La$_7$AsS$_5$ (space group Cmcm) by r2SCAN+rVV10 -> band centre from the Fermi level (filled shells, As 4p) -2.81 eV, electrons per atom (filled shells, S 3p) 4.4, band centre from the Fermi level (filled shells, S 3p) -4.61 eV
K2RhCl2F4 (space group I4/mmm, tetragonal) by r²SCAN -> electron density of states mass 8.7 m_e, effective density of conduction states at 300 K 6.4e+20 per cm³, distance to the next conduction band of its spin 1.88 eV, distance to the conduction bottom of the other spin 1.44 eV, hole mass 3.0 m_e, hole density of states mass 4.3 m_e
Ba$_3$Sb$_2$O$_6$ (space group P$\bar{1}$) by r²SCAN -> mean Bader charge (Ba) 1.59 e, mean Bader charge (Sb) 1.72 e, mean Bader charge (O) -1.37 e
Pb(XeF2)3(AsF6)2 (space group C2/m) by r2SCAN+rVV10 -> hole density of states mass 2.5 m_e, effective density of valence states at 300 K 9.7e+19 per cm³, distance to the next valence band 0.02 eV
SrIr4Ge6 (space group I-42m) by r²SCAN -> mean interband ε2 from 800 to 2500 nm 9.4
Rb3Ru2O8 (space group R-3m) by r²SCAN -> magnetisation 0.15 T, spin polarisation at Fermi level 100 %
SrBi$_2$S$_4$ (space group Pnma) by r2SCAN + SOC -> valence spin splitting 0.00 meV, valence spin splitting coefficient α 0.00 eV Å, conduction spin splitting 0.00 meV, conduction spin splitting coefficient α 0.00 eV Å
Zr$_2$Rh$_4$Ga$_3$ (space group C2/m) by r²SCAN -> calculated band gap 0.00 eV
LiY$_2$Ti$_2$O$_5$S$_2$ (space group Immm) by HSE -> calculated band gap 0.00 eV
Y$_2$RhAl$_4$Ge$_2$ (space group I4/mmm) by r²SCAN -> electrons per atom (filled shells, Y 4d) 2.2, band centre from the Fermi level (filled shells, Y 4d) -2.56 eV, electrons per atom (filled shells, Rh 4d) 8.5, band centre from the Fermi level (filled shells, Rh 4d) -3.75 eV, electrons per atom (filled shells, Al 3p) 2.0, band centre from the Fermi level (filled shells, Al 3p) -4.07 eV
MnC6O6N2H6S2F6 (space group P-1, No. 2) by r2SCAN+U+rVV10 shifted to the HSE06 gap -> onset of direct absorption at 1 per μm 6.52 eV, calculated onset above band gap 0.75 eV, onset of direct absorption at 10 per μm 6.67 eV, direct absorption at 589 nm 0.00 per μm, efficiency of an ideal solar cell 0.5 μm thick by direct absorption 0.0 %
PuH$_2$Br (space group R$\bar{3}$m) by r2SCAN+rVV10 -> distance to the next valence band of its spin 0.01 eV
Sr$_2$CaPd$_3$As$_4$ (space group P$\bar{4}$m2) by r²SCAN -> field gradient Vzz (Sr) 2.32 ×10²¹ V/m², field gradient's asymmetry (Sr) 0.03, quadrupole coupling size (Sr) 17.1 MHz, highest NQR line (Sr) 2.85 MHz, field gradient Vzz (Ca) 0.18 ×10²¹ V/m², field gradient's asymmetry (Ca) 0.00
ScNiIn$_2$ (space group Cmcm) by r²SCAN -> bulk modulus 98 GPa
Li7PaSe6 (space group R3) by r²SCAN -> distance to the next valence band 0.00 eV
ZnCoF$_6$ (space group R$\bar{3}$) by r2SCAN+U -> shear modulus 34.7 GPa, Young's modulus 82.4 GPa, Poisson ratio 0.19, density 4.40 g/cm³, hydrostatic bulk modulus 39.6 GPa, universal anisotropy index 2.2